Task: estimate the GFN1-xTB (tight binding) result for hexagonal NbSSe in P-6m2.
Answer: electronic density of states near the Fermi level (within about 0.4 eV) 1.046 states/eV per atom